MgHfO3 (R-3), (0001) surface by r2SCAN+rVV10 → surface energy σ 1.26 J/m²
Sr2Cu5Al5 (Amm2, orthorhombic) by r2SCAN meta-GGA → shear modulus μ 43 GPa, Young's modulus E 108 GPa
MgGa2SnAs4(102) (I-42m, tetragonal) by r2SCAN meta-GGA (remark: on (102), with the saddle 0.17 eV below the gas) → energy barrier for dissociating gaseous NH3 on the surface (r²SCAN) 0.00 eV
KLi2As (Pmmn, orthorhombic) by DD-r2SCANH with spin-orbit coupling → offset of the lowest direct gap above the band gap computed with DD-r²SCANH 0.00 eV